First-principles data

formula & space group & case & functional & result \\
\hline
K$_{3}$Ta(O$_{2}$)$_{4}$ & I-42m & - & r2SCAN+rVV10 & bulk elastic modulus 43 GPa \\
intermetallic CoPd$_{3}$ & Pm-3m & (111)-oriented surface & r²SCAN & WF 4.93 eV \\
intermetallic TaRu$_{2}$ & Pnma & - & r²SCAN & H$_{2}$O adsorption energy using the regularized-restored SCAN (r²SCAN) functional -0.96 eV; NH$_{3}$ adsorption energy using the regularized-restored SCAN (r²SCAN) functional -1.33 eV; H$_{2}$O adsorption energy minus NH$_{3}$ adsorption energy with the r2SCAN meta-GGA functional 0.373 eV \\
gallium titanium oxide Ga$_{4}$TiO$_{8}$ & Cmce & spin-unpolarized & r²SCAN & E$_{f}$ -2.32 eV atom⁻¹ \\